DFT results

| crystal | symmetry | system | theory | remark | result |
|---|---|---|---|---|---|
| SiO2 on strained Si0.75Ge0.25(001), lattice-matched in-plane to Si | - | Si dangling bond (backed by two Si and one Ge, a centre of the Pb family) near the interface, 0.9 Å into the Si0.75Ge0.25 from interface 1, total charge 0, reaction: Si• + H2 → Si-H + H | LC-ωPBE | one path at one site in one model; the released atom ends up bonded, not free; the same calculation in HSE06 missed its lab check | relative energy of the initial state (zero: separated neutral dangling bond and H2 gas molecule) 0.12 eV; apparent activation energy relative to the separated neutral dangling bond and gas-phase H2 1.11 eV; reaction energy from isolated reactants to isolated products 0.94 eV |
| ceria (cerium dioxide) | Fm-3m, No. 225 | N interstitial (N_i) | G0W0@r2SCAN + r2SCAN relaxation energies | a lower state may be missing; r2SCAN misplaces the host's 4f levels; the host's gap may be too narrow; a doubtful quasiparticle; not converged with the cell's size; not checked against measurements | (-/+) defect level above the top of the valence band 2.43 eV |